compound & system & method & remark & result \\
\hline
glassy InGaZnO4 & In atom (bonded to 5 O at 2.05 to 2.18 Å), defect-free, quenched sample 5 & r2SCAN with semicore states & such values missed their lab check, which had only other elements; a learned potential made the glass & ¹¹⁵In nuclear quadrupole coupling constant (C_Q) -102 MHz \\
amorphous ternary oxide containing indium and gallium in a mole ratio of 3 to 1 & In atom (bonded to 6 O; 3.31 Å from the defect) at interstitial H (charge -1; as a hydroxyl; nearest metals In at 2.6 Å, In at 2.6 Å, In at 3.2 Å, Ga at 3.2 Å and In at 3.3 Å) & HSE06 on r2SCAN geometries & such values missed their lab check, which had only other elements; a learned potential made the glass; it may ionize in a larger cell; metals trap two of the electrons, and in HSE06 such forms are almost never as stable as charge +1 & ¹¹⁵In nuclear quadrupole coupling constant (C_Q) 156 MHz \\
amorphous ternary oxide containing indium and zinc in a mole ratio of 1 to 3 & In atom (bonded to 6 O at 2.14 to 2.36 Å), defect-free, quenched sample 4 & r2SCAN with semicore states & such values missed their lab check, which had only other elements; a learned potential made the glass & ¹¹⁵In nuclear quadrupole coupling constant (C_Q) -189 MHz \\
amorphous In2O3 & In atom (bonded to 5 O; 3.99 Å from the defect) at interstitial H (charge +1; as a hydroxyl; nearest metals In at 2.5 Å, In at 2.5 Å, In at 2.7 Å, In at 2.8 Å and In at 2.9 Å) & LAK on r2SCAN geometries & such values missed their lab check, which had only other elements; a learned potential made the glass & ¹¹⁵In nuclear quadrupole coupling constant (C_Q) -105 MHz \\
In-Ga-Zn oxide (amorphous, 2:1:1 metal atomic ratio) & In atom (bonded to 6 O; 2.79 Å from the defect) at interstitial H (charge +1; as a hydroxyl; nearest metals In at 2.7 Å, In at 2.7 Å, In at 2.8 Å, In at 3.2 Å and Ga at 3.4 Å) & r2SCAN & such values missed their lab check, which had only other elements; a learned potential made the glass & ¹¹⁵In nuclear quadrupole coupling constant (C_Q) -124 MHz; electric field gradient asymmetry parameter 0.67 \\
In-Ga-Zn oxide (amorphous, 3:1:2 metal atomic ratio) & In atom (bonded to 6 O at 2.11 to 2.49 Å), defect-free, quenched sample 4 & HSE06 on r2SCAN geometries & such values missed their lab check, which had only other elements; a learned potential made the glass & ¹¹⁵In nuclear quadrupole coupling constant (C_Q) -195 MHz \\
In-Ga-Zn oxide (amorphous, 4:1:1 metal atomic ratio) & In atom (bonded to 4 O; to 5 O without the defect; 2.27 Å from the defect) at an O vacancy holding one H (charge -1; as H on metal; the missing O was bonded to 1 In and 2 Ga; nearest metals Zn at 1.7 Å, In at 1.8 Å, In at 2.3 Å, In at 2.4 Å and Ga at 3.5 Å) & r2SCAN & such values missed their lab check, which had only other elements; a learned potential made the glass; metals trap two of the electrons, and in HSE06 such forms are almost never as stable as charge +1 & ¹¹⁵In nuclear quadrupole coupling constant (C_Q) 276 MHz; electric field gradient asymmetry parameter 0.49 \\
amorphous In-Ga-Zn oxide (In:Ga:Zn = 2:1:2) & In atom (bonded to 5 O at 2.03 to 2.28 Å), defect-free, quenched sample 4 & r2SCAN & such values missed their lab check, which had only other elements; a learned potential made the glass & ¹¹⁵In nuclear quadrupole coupling constant (C_Q) -369 MHz; electric field gradient asymmetry parameter 0.60 \\